We ran PBEsol on MoPb2 (space group P6222) and found that its volume is 22 Å^3/atom.
Measurements on Tl (β, Im-3m) find a work function of 3.78 eV (polycrystal, 533 K, photoemission). When body-centered cubic Tl(111) surface (9.2 Å film) is calculated with PBE, the work function Φ is 3.3 eV.
We ran PBE+D3 on Cd3HgTe4 (space group P-43m) and found that its K0 is 40 GPa.
When NbO8Ti2V (space group P1) is calculated with r2SCAN, the computed bandgap is 0.0 eV.
When a neutral Se vacancy in rock-salt PbSe (space group Fm-3m) (32-atom cell, Se-rich) is calculated with SevenNet-l3i5 (machine-learned potential), the ΔEf is 2.0 eV.
When K2LiP (space group Cmcm) is calculated with GW (G₀W₀@PBEsol), the computed bandgap is 1.5 eV.
We ran PBE on BaO6SrZr2 (space group Fm-3m) and found that its conduction-band effective mass is 0.50 m_e.
When BiBrCdS2 (space group C2/m) is calculated with HSE03, the computed largest eigenvalue gap in the neighborhood of the Fermi level is 2.426 eV and the computed gap between the highest occupied and lowest unoccupied levels is 2.426 eV.
When AgAl3(111) surface (space group Pm-3m) (9.4 Å film) is calculated with PBE, the average nearest-neighbour interatomic distance is 2.857 Å, the film thickness t from the outermost nuclear positions is 7.410 Å and the minimum atomic pair distance r_min is 2.851 Å.
When neutral Rb_i in AsBr2RbSn2 (space group P-6m2) (24-atom cell, from the pure elements) is calculated with PBEsol, the ΔEf is -0.7 eV.
We ran PBEsol on neutral Au_S (3-fold site) in Au6Cs4S5 (space group P31m) (30-atom cell) and found that its average outward relaxation of the first-neighbor shell around the defect is -0.524 Å and its displacement d_max of the most displaced host atom is 0.644 Å.
When AlCu2InO4(11-20) surface (space group P-3m1) (7.8 Å film) is calculated with r2SCAN, the VBM depth below vacuum is 4.5 eV.
We ran SCAN on As substituting for Si (next to 4 Si) in Si3Ge (space group P-4m2) (1 in 24) and found that its computed largest eigenvalue gap in the neighborhood of the Fermi level is 0.703 eV and its computed gap between the highest occupied and lowest unoccupied levels is 0.000 eV.
Experiment gives CoSi2 (Fm-3m) a = 5.356 Å (CaF2 structure, 298 K) and a density of 4.95 g/cm³ (cubic). When fluorite-type CoSi2 (space group Fm-3m) is calculated with PBEsol, the lattice parameter along the a axis is 5.327 Å, the density is 5.059 g/cm^3, the average nearest-neighbour interatomic distance is 2.306 Å and the minimum atomic pair distance r_min is 2.306 Å.
We ran HSE06 on O4SiTi(110) surface (space group Imm2) (4.9 Å film) and found that its VBM depth below vacuum is 7.0 eV.
When an atomically thin sheet of SSe5Sn3 is calculated with HSE06@PBE, the computed bandgap is 1.6 eV.
We ran optB88-vdW on Sn2GeSiO8 (space group P2/m) (remark: doubtful: it includes the strain energy of another functional's geometry) and found that its ΔHf is -1.8 eV atom⁻¹.
We ran r2SCAN on Bi substituting for S (site 6 of 8) in NbWMo2S8 (space group P1) (1 in 16) (remark: doubtful: it includes the strain energy of another functional's geometry) and found that its substitution energy is 2.2 eV.
We ran HSE06@PBE on an atomically thin sheet of Cd3Se4Zn (space group I-42m) (1 layer) and found that its VBM depth below vacuum is 6.7 eV.
We ran PBEsol on Al4As2PSb (space group Pm) and found that its ΔHf is -0.4 eV atom⁻¹.
We ran HSEsol on HgO4S(100) surface (space group Pmn21) (13.1 Å film) and found that its computed Eg^dir is 3.636 eV.
We ran PBE0@PBE on CdPbSSe (space group R3m) and found that its computed bandgap is 2.6 eV.
We ran r2SCAN on O8Ti3Zr (space group Immm) (remark: doubtful) and found that its c lattice constant is 6.636 Å.
We ran PBE+D3(BJ) on neutral V_Te (site 4 of 8) in MoTe8W3 (space group Pm) (24-atom cell, from the pure elements) and found that its ΔEf is 3.1 eV.
When AlF10FeGaMn (space group Cm) is calculated with PBEsol, the maximum local spin moment is 4.648 Bohr magnetons and the ΔH_mix relative to MnFeGa2F10 (C2/m) and MnFeAl2F10 (C2/m) is -0.874 meV/atom.
When a neutral Ni-on-Co antisite in CoNi2S4 (space group I41/amd) (28-atom cell) is calculated with PBE, the average outward relaxation of the first-neighbor shell around the defect is 0.047 Å and the displacement d_max of the most displaced host atom is 0.048 Å.
When neutral Cu_i in SSeZn2 (space group P3m1) (under +1% of biaxial strain in the (0001) plane, 36-atom cell, from the pure elements) is calculated with LDA (remark: doubtful: it includes the strain energy of another functional's geometry), the ΔEf is 2.1 eV.
We ran PBEsol on Ga_Ge in Ge3O8Si (space group R-3) (1 in 6) and found that its total magnetic moment per cell is 0.933 Bohr magnetons and its maximum local spin moment is 0.071 Bohr magnetons.
When CN2Ta3(010) surface (space group Amm2) (18.3 Å film) is calculated with PET-OMat-S (machine-learned potential), the surface energy is 2.8 J/m^2.
When a slab cut parallel to the (0001) plane of N4Si3 (about 7 Å thick, with P for the outermost N) is calculated with PW91, the computed Eg^dir is 1.739 eV.
We ran PET-OMat-S (machine-learned potential) on CdSi6Ti5Y3 (space group P31m) and found that its ΔHf is -0.4 eV atom⁻¹.
When the (11-20) surface of InGaSb2 (space group P3m1) (6.7 Å film) is calculated with RPBE, the EA is 4.2 eV.